Computed values

Crystal & Symmetry & Case & Theory & Remark & Magnetic moment [μB/atom] \\
\hline
Ru-Ir-Co compound RuIrCo$_{4}$ & Amm2 & - & HSE06 & - & 1.50 \\
Mn-Au-Zn compound MnAu$_{2}$Zn & Fm-3m & (110) surface plane, t$_{film}$ = 6.6 Å & PBEsol & - & 1.07 \\
PdNi4 & - & (100) film, about 7 Å thick ({211} on the underlying cubic axes), with Pt for the outermost Ni & PBEsol+SOC & - & 0.50 \\
Pu-Pt compound PuPt & Cmcm & (001) surface plane, t$_{film}$ = 12.7 Å & PBEsol & - & 2.71 \\
CmPd3 & Pm-3m & (111) surface, 7.1 Å film & HSE06 & not the ground state & 1.80 \\
rubidium cobalt selenide (RbCo$_{2}$Se$_{2}$) & I4/mmm & - & AM05 & - & 0.35 \\
Ni-Au-Cu compound Ni$_{2}$AuCu & P4mm & - & HSE06 & doubtful: the run may have ended in a false, metastable or unconverged electronic or spin state & 0.43 \\
Ti-Mn-Ir compound Ti$_{4}$MnIr & P4/mmm & - & HSE06 & - & 0.06 \\
tantalum vanadium chromium carbide (Ta$_{8}$VCrC$_{8}$) & P4/m & - & GAM & - & 0.13 \\
neodymium arsenate & I4$_{1}$/a & - & N12-SX & - & 0.50 \\
FeCaPN & P4/nmm & (100) surface plane, t$_{film}$ = 5.4 Å & PBEsol & - & 0.30 \\
neptunium sulfide (NpS$_{2}$) & P4/nmm & (001) surface plane, t$_{film}$ = 22.4 Å & HISS & - & 1.29 \\